{"formula": "N vacancy decorated with 2 H atoms in the interfacial region of Si3N4 on Si(001)", "case": "depth in a-Si3N4 = 2.1 Å, relative to interface 1", "xc": "DFT (r2SCAN)", "remark": "one site in one model; the defect moves or rebonds away from this site; includes a wider rearrangement of the stack; not checked against measurements", "Eb(2 H), free-atom reference, positive if bound, EF at EV(Si) [eV]": 5.16, "Eb relative to 2 isolated H atoms (Eb > 0 if bound), EF at midgap of Si [eV]": 5.92, "energy to remove 2 H atoms to the free-atom limit, Fermi level at the bottom of the Si conduction band [eV]": 6.68}